BaVO3 (space group Cm) | r²SCAN+U | B/G 2.04 | longitudinal sound velocity 5.71 km s⁻¹ | transverse sound velocity 3.11 km s⁻¹ | average sound speed v_avg 3.47 km s⁻¹ | characteristic Debye temperature Θ 435 K | lower limit of lattice thermal conductivity 1.2 W/mK
GaAu₅Cu₆ (space group Cmmm, No. 65) | r2SCAN meta-GGA (remark: metallic, and in good metals electrons carry most of the heat) | B/G 4.66 | longitudinal sound velocity 3.76 km s⁻¹ | transverse sound velocity 1.54 km s⁻¹ | average sound speed v_avg 1.74 km s⁻¹ | characteristic Debye temperature Θ 213 K | lower limit of lattice thermal conductivity 0.64 W/mK
VCrMnSe₄ (space group Cm, No. 8) | r2SCAN meta-GGA (remark: metallic, and in good metals electrons carry most of the heat) | B/G 1.99 | longitudinal sound velocity 4.60 km s⁻¹ | transverse sound velocity 2.52 km s⁻¹ | average sound speed v_avg 2.81 km s⁻¹ | characteristic Debye temperature Θ 307 K | lower limit of lattice thermal conductivity 0.72 W/mK
TiNa₂F₆ (space group P321, No. 150) | r2SCAN meta-GGA | B/G 2.49 | longitudinal sound velocity 4.38 km s⁻¹ | transverse sound velocity 2.24 km s⁻¹ | average sound speed v_avg 2.51 km s⁻¹ | characteristic Debye temperature Θ 312 K | lower limit of lattice thermal conductivity 0.86 W/mK
Ta₂Ca₄O₉ (space group P2₁/c, No. 14) | r2SCAN meta-GGA | B/G 1.83 | longitudinal sound velocity 6.49 km s⁻¹ | transverse sound velocity 3.64 km s⁻¹ | average sound speed v_avg 4.06 km s⁻¹ | characteristic Debye temperature Θ 517 K | lower limit of lattice thermal conductivity 1.4 W/mK
InPt₇As₂ (space group I4/mmm, No. 139) | r2SCAN meta-GGA (remark: metallic, and in good metals electrons carry most of the heat) | B/G 3.39 | longitudinal sound velocity 4.12 km s⁻¹ | transverse sound velocity 1.90 km s⁻¹ | average sound speed v_avg 2.14 km s⁻¹ | characteristic Debye temperature Θ 249 K | lower limit of lattice thermal conductivity 0.67 W/mK
Fe₂TaZr (space group P4/mmm, No. 123) | r2SCAN meta-GGA (remark: metallic, and in good metals electrons carry most of the heat) | B/G 2.71 | longitudinal sound velocity 4.93 km s⁻¹ | transverse sound velocity 2.45 km s⁻¹ | average sound speed v_avg 2.75 km s⁻¹ | characteristic Debye temperature Θ 330 K | lower limit of lattice thermal conductivity 0.89 W/mK
Ta2TeSe2 (space group P21/m) | r2SCAN meta-GGA (remark: metallic, and in good metals electrons carry most of the heat) | B/G 1.67 | longitudinal sound velocity 3.66 km s⁻¹ | transverse sound velocity 2.11 km s⁻¹ | average sound speed v_avg 2.35 km s⁻¹ | characteristic Debye temperature Θ 249 K | lower limit of lattice thermal conductivity 0.56 W/mK
C₅H₁₂MnN₂O₉ (space group P-1, No. 2) | r²SCAN+U+rVV10 | B/G 2.55 | longitudinal sound velocity 4.49 km s⁻¹ | transverse sound velocity 2.28 km s⁻¹ | average sound speed v_avg 2.55 km s⁻¹ | characteristic Debye temperature Θ 363 K | lower limit of lattice thermal conductivity 1.1 W/mK
CuYSbO (space group P4/nmm, No. 129) | r2SCAN meta-GGA (remark: metallic, and in good metals electrons carry most of the heat) | B/G 2.30 | longitudinal sound velocity 4.47 km s⁻¹ | transverse sound velocity 2.34 km s⁻¹ | average sound speed v_avg 2.62 km s⁻¹ | characteristic Debye temperature Θ 294 K | lower limit of lattice thermal conductivity 0.72 W/mK
W₂CaO₆ (space group C2/m, No. 12) | r²SCAN+U | B/G 2.25 | longitudinal sound velocity 4.94 km s⁻¹ | transverse sound velocity 2.61 km s⁻¹ | average sound speed v_avg 2.92 km s⁻¹ | characteristic Debye temperature Θ 367 K | lower limit of lattice thermal conductivity 1.0 W/mK
WCrRh6 (space group P4/mmm) | r2SCAN meta-GGA (remark: metallic, and in good metals electrons carry most of the heat) | B/G 1.64 | longitudinal sound velocity 6.18 km s⁻¹ | transverse sound velocity 3.58 km s⁻¹ | average sound speed v_avg 3.98 km s⁻¹ | characteristic Debye temperature Θ 493 K | lower limit of lattice thermal conductivity 1.3 W/mK